HSE06 on r2SCAN+rVV10 geometries predicts that a free-standing (011) film of 8 cation layers cut from polar orthorhombic (Pca21) HfO2 (polar axis c, at +1.5% biaxial strain, bare) (remark: not checked against measurements; includes the effect of the field from its faces' net charge; it may have no barrier to the lower form; only metastable) has a slab excess energy over the equally strained bulk, divided by the combined area of both faces of 1.658 J/m² and a total energy minus that of the strain-free bulk P21/c structure of 582.6 meV per cation.
HSE06 on r2SCAN geometries gives an O atom (bonded to 2 In and 1 Ga; 2.53 Å from the defect) at interstitial H (charge -1; as H on metal; nearest metals Ga at 1.5 Å, Ga at 2.6 Å, Ga at 2.9 Å, In at 2.9 Å and In at 3.3 Å) in amorphous In-Ga oxide (In:Ga = 2:1) (remark: such values missed their lab check; a learned potential made the glass; usually not the lowest form at this charge; includes a lasting rearrangement of the glass) a ¹⁷O C_Q of 6.06 MHz.